Calculated properties

β-silicon nitride, native silicon interstitial (Siᵢ), charge -1, spin 1/2, about Cs symmetry, nucleus: Si with 4 N at 1.83 to 1.84 Å and 1 Si at 2.28 Å, 2.28 Å from the atom with the most spin / HSE / net unpaired spin inside the atomic Voronoi polyhedron: -0.002 electrons / s-projected spin magnetization within the atom's PAW sphere: -0.002 electrons / p-projected spin magnetization within the atom's PAW sphere: -0.005 electrons
diamond cubic Si [Fd-3m], interstitial Ti, charge +1, spin 3/2, about Td symmetry, nucleus: Si with 4 Si at 2.36 Å, 6.1 Å from the atom with the most spin, mean of 24 alike / HSE / net unpaired spin inside the atomic Voronoi polyhedron: 0.006 electrons / s-projected spin magnetization within the atom's PAW sphere: 0.001 electrons / p-projected spin magnetization within the atom's PAW sphere: 0.001 electrons
3C-silicon carbide [F4̄3m, #216], silicon vacancy (VSi), 3C polytype, charge +1, spin 1/2, about C2v symmetry, nucleus: Si with 4 C at 1.86 to 1.90 Å, 3.72 Å from the atom with the most spin, mean of 4 alike / DD-PBE0 on HSE06 geometries (remark: a lower, rearranged state exists; the state is in doubt; may be spin-contaminated) / net unpaired spin inside the atomic Voronoi polyhedron: -0.004 electrons
monoclinic HfO2 [P21/c], interstitial B, charge +2, spin 1/2, about C1 symmetry, nucleus: Hf with 7 O at 2.01 to 2.32 Å, 4.5 Å from the atom with the most spin / HSE (remark: this charge is never the stable one) / net unpaired spin inside the atomic Voronoi polyhedron: 0.010 electrons / s-projected spin magnetization within the atom's PAW sphere: 0.001 electrons / p-projected spin magnetization within the atom's PAW sphere: 0.001 electrons / d-orbital spin population in the atom's PAW sphere: 0.010 electrons
α-quartz SiO2 [P3221], Cu on Si's site, charge -1, spin 1, about C2 symmetry, nucleus: Si with 4 O at 1.60 to 1.62 Å, 5.91 Å from the atom with the most spin, mean of 2 alike / DD-PBE0 on HSE06 geometries / net unpaired spin inside the atomic Voronoi polyhedron: 0.000 electrons